Simulation summary

Cd3SnS2Te2 (P4/mmm), at 0.5 GPa
functional: vdW-DF-cx
calculated band gap: 0.00 eV